LDA on r2SCAN+rVV10 geometries run on unsupported (101) nanosheet comprising 6 cationic layers of t-HfO2 (P42/nmc), indexed on a 3.6 × 3.6 × 5.2 Å cell, bare, doped with 1 Al for Hf and 1 F for O per 45 Å² cell, dopants in the second cation layer (remark: not checked against measurements; the doped film is only metastable) finished: solution energy (taking up corundum and HF and giving off monoclinic HfO2 and H2O) = 0.110 eV per Al, change on doping in the vacuum-level step (face near the dopants minus far face) = -0.55 eV
r2SCAN+rVV10 run on unsupported (101) nanosheet comprising 6 cationic layers of t-ZrO2 (P42/nmc), indices referred to a 3.6 × 3.6 × 5.2 Å cell, clean surfaces, 2 Al substituting for Zr and 1 O vacancy per 45 Å² surface cell, dopants in the second cation layer from the surface (remark: not checked against measurements) finished: solution energy (taking up corundum and giving off monoclinic ZrO2) = 0.789 eV per Al, change on doping in the vacuum-level step (face near the dopants minus far face) = -0.77 eV